Calculated properties

crystal  space group  case  method  remark  equilibrium activation energy of diffusion by vacancies, from its most stable site [eV]
Mo  No. 229  Cu solute  r2SCAN meta-GGA  this method missed its lab check on differences between solutes  4.22
Ir  No. 225  Ag solute  RPBE on r2SCAN geometries  the same calculation in r2SCAN missed its lab check on differences between solutes  3.68